At the MGGAC level, monoclinic ordered Ba0.125Sr0.875Pb2 [Pm] shows a near-Fermi-level density of states (DOS, window half-width ≈ 0.4 eV) of 0.371 states/eV per atom.
According to DFT (r2SCAN), tetragonal Li2La4Pd3Pt3 [I4/mmm] has a near-Fermi-level density of states (DOS, window half-width ≈ 0.4 eV) of 0.378 states/eV per atom.
At the hybrid DFT (HSE06) level, orthorhombic GdCo2IrPt2 [Imma] (remark: doubtful: the cell isn't fully relaxed) shows a near-Fermi-level density of states (DOS, window half-width ≈ 0.4 eV) of 0.373 states/eV per atom, a degree of spin polarisation around E_F of -15.14 %, a maximum local spin moment of 6.987 Bohr magnetons and a ΔH_mix relative to GdIr3Pt2 (P6/mmm) and GdCo3Pt2 (P6/mmm) of -5.145 meV/atom.
At the HISS+SOC level, orthorhombic LaC2 [Fmmm] shows a near-Fermi-level density of states (DOS, window half-width ≈ 0.4 eV) of 0.271 states/eV per atom.
According to DFT-PBEsol, trigonal La3TlZn2 [P-3m1] has a near-Fermi-level density of states (DOS, window half-width ≈ 0.4 eV) of 0.962 states/eV per atom.
At the DFT (r2SCAN) level, Nb3WAl2 [P4/mmm] shows a near-Fermi-level density of states (DOS, window half-width ≈ 0.4 eV) of 0.697 states/eV per atom and a maximum zone-centre vibrational frequency of the computational cell of 328.8 1/cm.
According to r²SCAN-L, trigonal HfZr5C3N3 [P3m1] has a near-Fermi-level density of states (DOS, window half-width ≈ 0.4 eV) of 0.258 states/eV per atom.
At the DFT-PBEsol level, orthorhombic TaCu2Al [Cmmm] shows a near-Fermi-level density of states (DOS, window half-width ≈ 0.4 eV) of 0.502 states/eV per atom.